Computed values

We ran DFT (PBEsol) on silicon-doped wurtzite Al$_{0.75}$Sc$_{0.25}$N (18.8% of the cation sites) with 6.25% compensating cation vacancies (unstressed, disorder represented by a single Al$_{24}$Sc$_{12}$Si$_{9}$N$_{48}$ quasirandom cell) (remark: the same calculation in HSE06 missed its lab check) and found that its calculated band gap (counting any defect levels) is 2.50 eV.
We ran HSE06 on r²SCAN+rVV10 geometries on polar orthorhombic (Pca21) ZrO2 with Sc on 6.25% of the cation sites and compensating vacancies on 1.56% of the O sites (clamped to the polar phase's (111) plane at 0% biaxial strain, in its own lowest orientation, one quasi-random Zr30Sc2O63 cell) (remark: not checked against measurements) and found that its calculated band gap (counting any defect levels) is 4.93 eV.
When lanthanum- and scandium-doped Pca2_1 HfO$_{2}$ with the two dopants on 6.25% and 6.25% of the cation sites respectively and 3.12% of the O sites vacant for charge compensation (unstressed, disorder represented by a single Hf$_{28}$La$_{2}$Sc$_{2}$O$_{62}$ quasirandom cell) is calculated with HSE06 hybrid DFT (remark: not checked against measurements), the calculated band gap (counting any defect levels) is 5.06 eV.
When a CuInP2S6-type monolayer of CuInP2S6 (at +1% biaxial strain, relaxed from a polar start, dipole pointing up) is calculated with PBEsol with spin-orbit coupling (remark: not checked against measurements), the calculated band gap is 1.63 eV.
We ran HSE06 on r²SCAN+rVV10 geometries on polar orthorhombic Hf$_{0.5}$Zr$_{0.5}$O$_{2}$ (space group 29) with a cation-site Si fraction of 6.25% ((001)-oriented film at -3% epitaxial strain, biaxial, one Hf$_{15}$Zr$_{15}$Si$_{2}$O$_{64}$ special quasirandom structure, uniform switching through the Pbcm phase, oxygen ions passing through the cation planes) and found that its calculated band gap (at the transition state) is 5.44 eV.
We ran HSE06 on r²SCAN+rVV10 geometries on polar orthorhombic (Pca21) HfO2 ((011) film at -1% biaxial strain, uniform polarization reversal with the polar and spacer layers swapping roles) and found that its calculated band gap (at the transition state) is 6.42 eV.
When antipolar orthorhombic (Pbca) Hf0.5Zr0.5O2 with Ga on 6.25% of the cation sites and compensating vacancies on 1.56% of the O sites (clamped to the polar phase's (001) plane at +3% biaxial strain, in its own lowest orientation, one quasi-random Hf15Zr15Ga2O63 cell) is calculated with DFT (PBEsol) (remark: not checked against measurements), the calculated band gap (counting any defect levels) is 3.58 eV.
When Pca2₁ Hf$_{0.75}$Zr$_{0.25}$O$_{2}$ with an uncompensated oxygen-vacancy concentration of 4.69% of the O sublattice (unstressed, disorder represented by a single Hf$_{24}$Zr$_{8}$O$_{61}$ quasirandom cell) is calculated with HSE06 hybrid DFT (remark: not checked against measurements), the calculated band gap (counting any defect levels) is 1.69 eV.
When vacancy-compensated layered hexagonal AlN (buckling fixed at zero, 18.8 cation% Zn, 6.25% of N sites vacant) (unstressed, disorder represented by a single Al$_{39}$Zn$_{9}$N$_{45}$ quasirandom cell) is calculated with HSE06 on r²SCAN+rVV10 geometries (remark: this method missed its lab check), the calculated band gap (counting any defect levels) is 1.46 eV.
When rock-salt ScN in Fm-3m is calculated with RPBE//rev-vdW-DF2 (remark: on a k-mesh that can miss the band edges), the calculated band gap is 0.01 eV. Measurements on it find a band gap of 0.9 eV.
When wurtzite GaN doped with Mg on 18.8% of cation sites and charge-compensated by vacancies on 6.25% of the N sites (unstressed, disorder represented by a single Ga$_{39}$Mg$_{9}$N$_{45}$ quasirandom cell) is calculated with r²SCAN+rVV10 (remark: the same calculation in HSE06 missed its lab check), the calculated band gap (counting any defect levels) is 0.85 eV.
We ran HSE06 on r²SCAN+rVV10 geometries on (V, N) co-doped rutile TiO$_{2}$ with 1 V replacing Ti and 1 N replacing O in 8 formula units (minimum-energy configuration among those examined, no residual stress, sp. gr. Cm) (remark: not checked against measurements) and found that its calculated band gap is 3.13 eV.